Computed values

compound & case & functional & shortest nitrogen-tungsten distance [Å] & Bader charge of the N solute [e] & extra boundary-normal displacement of the grains compared with the clean boundary (positive = expansion) [Å] \\
\hline
N at the [1$\bar{1}$0]-tilt Σ3 (111) symmetric grain boundary in bcc W & interstitial, 2.87 solute atoms/nm² & r²SCAN & 2.12 & -1.60 & 0.02 \\